Computed values

r2SCAN molecular dynamics predicts that one impact of a neutral 25 eV Ar atom on GaN(0001) with three Cl for every four top Ga atoms (normal incidence, aimed 0.1 Å from the highest Ga atom, on a line passing 1.78 Å from an Cl 1.8 Å above the top and 1.85 Å from an Cl 1.8 Å above the top, slab at 0 K) (remark: not checked against measurements; the total energy wasn't well conserved; one trajectory, not a mean) has a reflected Ar kinetic energy of 1.57 eV, a retained energy fraction of reflected Ar of 6.3 % and a kinetic energy of the Cl ejected from the front of 1.45 eV.
r2SCAN molecular dynamics gives one impact of a neutral 25 eV Ar atom on initially bare TiN(100), after 5.6 exchanges per nm² of N for O (0 K slab, normal-incidence trajectory whose line lies 1.02 Å from O at the top and 1.35 Å from Ti 0.2 Å under the top) (remark: not checked against measurements; one trajectory, not a mean) a reflected Ar kinetic energy of 4.11 eV, a retained energy fraction of reflected Ar of 16.4 %, a θ_out of reflected Ar w.r.t. the surface normal of 14 deg and a deflection angle of the reflected Ar from its incoming direction of 166 deg.